Crystal; Symmetry; System; Method; Remark; Result
beta-trisilicon tetranitride; P63/m; defect pair of B incorporated on the Si sublattice and a H interstitial (B_{Si}–H_{i}), charge 0, C1 symmetry, local vibrational mode: the 2nd highest of 4, a bend or wag of H across its bond to N; RPBE at r2SCAN's lattice; -; harmonic wavenumber 1249 cm^-1
α-cristobalite SiO2(101) with 2.4 trimethylsilyl-capped oxygen atoms and 2.4 OH groups per nm²; -; "band of the Si-O stretch of OH bonded to Si (mixed with the motion of the slab's own bonds; 4 modes per cell), 1.6 nm² supercell"; DFT (PBEsol); "such values missed their lab check in r2SCAN+rVV10; one of several forms of this termination"; intensity-weighted harmonic frequency ΣI_iω_i/ΣI_i 940 cm^-1
elemental silicon; -; B interstitial (B_{i}), charge -1, C1 but nearly Cs symmetry, local vibrational mode: the 2nd highest of 3, mainly a stretch of Si-B; PBEsol at r2SCAN's lattice; -; harmonic wavenumber for a supercell of 64 lattice sites with single-k-point sampling 593 cm^-1
monoclinic hafnium dioxide; -; defect pair of C incorporated on the O sublattice and S incorporated on the O sublattice (C_{O}–S_{O}), charge +4, at a 3-fold site of O, C1 symmetry, local vibrational mode: the 3rd highest of 3; RPBE at r2SCAN's lattice; "its lab check passed, but had no case like this; may lie within the host's longitudinal optical band"; harmonic wavenumber 832 cm^-1
(111)-oriented bixbyite In2O3 with a hydroxylated surface (bridging OH: 3.4 nm⁻²); -; band of the antisymmetric C-H stretch of CH3 bonded to Si (6 modes per cell) at the reacting site after the step O-H* + SiMe3(NMe2) → O-SiMe3* + HNMe2, 1.8 nm² supercell; r2SCAN+rVV10; "such values missed their lab check in r2SCAN+rVV10; noisy force constants; the product may have lower forms"; "intensity-weighted harmonic frequency ΣI_iω_i/ΣI_i 3077 cm^-1; anharmonic vibrational frequency in the Morse approximation 2948 cm^-1; harmonic frequency with H replaced by D 2275 cm^-1"